Within GAM, a neutral platinum-on-indium antisite defect (Pt_In) (next to 12 Pt) in Pt11In5 (space group P2/m, monoclinic) (32-atom cell) is found to have a density of states N(E) averaged over approximately EF ± 0.4 eV of 0.633 states/eV per atom. A neutral H interstitial in Mg3Sc4Ru (space group P4/mmm) (32-atom cell) was studied in PBEsol, where its density of states N(E) averaged over approximately EF ± 0.4 eV equals 0.830 states/eV per atom. Within HSE06, a neutral strontium-on-silver antisite defect (Sr_Ag) in Ba2SrAg2 (space group P4/mbm, tetragonal) (30-atom cell) is found to have a density of states N(E) averaged over approximately EF ± 0.4 eV of 0.728 states/eV per atom. Within PBEsol, Sc4GeBiTe2 (space group P2/m, monoclinic) is found to have a density of states N(E) averaged over approximately EF ± 0.4 eV of 0.374 states/eV per atom, a polycrystalline shear modulus in the Voigt-Reuss-Hill approximation of 40.77 GPa, a Hill-averaged Young's modulus of 102.4 GPa, a Poisson's ratio νH in the Hill approximation of 0.256, a longitudinal sound velocity vl (polycrystalline) of 4.473 km s⁻¹ and an aggregate shear-wave velocity VS of 2.561 km s⁻¹. A neutral platinum vacancy (V_Pt) in PtPd3In4 (space group R-3m, rhombohedral) (32-atom cell) was studied in PBEsol, where its density of states N(E) averaged over approximately EF ± 0.4 eV equals 0.387 states/eV per atom. Sc8Sn3GeN2 (space group Amm2) was studied in PBEsol, where its density of states N(E) averaged over approximately EF ± 0.4 eV equals 0.640 states/eV per atom and its mixing enthalpy with respect to I4/mmm Sc4Sn2N and I4/mmm Sc4Ge2N equals 10.47 meV per atom. Within HSE06, a neutral Y vacancy (13-fold site) in Y8CTe4Se3 (space group R-3m) (32-atom cell) is found to have a density of states N(E) averaged over approximately EF ± 0.4 eV of 0.273 states/eV per atom. Within r²SCAN+SOC, La2Cu4AlSn3 (space group P-4m2) is found to have a density of states N(E) averaged over approximately EF ± 0.4 eV of 0.373 states/eV per atom. Pd2Ni3GeSi3 (space group Amm2, orthorhombic) was studied in PBEsol, where its density of states N(E) averaged over approximately EF ± 0.4 eV equals 0.359 states/eV per atom. SrSnZnSb2 (space group Cmc21, orthorhombic) was studied in OFR2, where its density of states N(E) averaged over approximately EF ± 0.4 eV equals 0.144 states/eV per atom. Within r2SCAN, MoN (space group P31c) is found to have a density of states N(E) averaged over approximately EF ± 0.4 eV of 0.363 states/eV per atom. Within HISS, a neutral carbon vacancy (V_C) (next to 1 Ta and 5 Ti) in TaTi4C5 (space group I4/m, tetragonal) (30-atom cell) is found to have a density of states N(E) averaged over approximately EF ± 0.4 eV of 0.149 states/eV per atom. Within WC, Sc5Co2Te (space group Fmmm, orthorhombic) is found to have a density of states N(E) averaged over approximately EF ± 0.4 eV of 0.985 states/eV per atom. Within TM, YCu4Zn2 (space group I4/mmm, tetragonal) is found to have a density of states N(E) averaged over approximately EF ± 0.4 eV of 0.426 states/eV per atom. A neutral gallium-on-selenium antisite defect (Ga_Se) in ordered In0.8Ga0.2Te0.6Se0.4 (space group C2/m, monoclinic) (30-atom cell) was studied in r2SCAN, where its density of states N(E) averaged over approximately EF ± 0.4 eV equals 0.341 states/eV per atom. Within HSE06, a neutral phosphorus-on-aluminum antisite defect (P_Al) in NiAs-type AlP (72-atom cell) is found to have a density of states N(E) averaged over approximately EF ± 0.4 eV of 0.091 states/eV per atom.